Computed values

According to MACE-MPA-0 (machine-learned potential), ordered In₀.₄Al₀.₆As₀.₈Sb₀.₂ [Cm] has a lowest optical-branch frequency at the BZ center (negative for an imaginary mode) of 48.87 cm⁻¹.